DFT results

compound & space group & case & functional & remark & surface energy [J m⁻²] \\
\hline
AlB2-type ThNi2 & - & (10-11)-oriented surface, non-spin-polarized & r2SCAN & - & 1.3 \\
BaO3 & P-42_1m & (2 0 1)-oriented surface & r2SCAN+rVV10 & - & 1.0 \\
NASICON-type NaMo2(PO4)3 & - & (11-26)-oriented surface & r2SCAN+rVV10 & perhaps lowered by a distortion & 1.1 \\
orthorhombic VPO4 & Cmcm & (1 1 1)-oriented surface & r2SCAN & - & 1.1 \\
Cu2Sc2O5 & Pna2_1 & (0 1 0)-oriented surface & r2SCAN+U & - & 1.2 \\
BaTa2O6 & P-31m & (0001)-oriented surface & r2SCAN & - & 0.7 \\
ScTaN2 & P6_3/mmc & (0001)-oriented surface & r2SCAN & - & 3.2 \\
Ca3TeO6 & P2_1/c & (1 1 1)-oriented surface & r2SCAN & - & 1.4 \\
NaSbSe2 & R-3m & (10-11)-oriented surface & r2SCAN+rVV10 & - & 0.4 \\
ordered Ba0.5Ca0.5H2 & P-1 & (1 -1 1)-oriented surface & r2SCAN & - & 0.5 \\
ScW2Mo & P3m1 & (01-11)-oriented surface & r2SCAN & - & 2.7 \\
K15Ga7Al8O28(NH2)F3 & P1 & (0 0 1)-oriented surface & r2SCAN & - & 0.7 \\
Mg3Zn8InTe12 & P1 & (1 -1 0)-oriented surface & r2SCAN & - & 0.3 \\
LiCuZnTe2 & P-4m2 & (0 0 1)-oriented surface & r2SCAN & may be polar & 1.1 \\
MnP-type PdSi & Pnma & (0 1 1)-oriented surface & r2SCAN+rVV10 & - & 1.4 \\
Tl2CdTiTe4 & I-42m & (310) surface & r2SCAN+rVV10 & - & 0.3 \\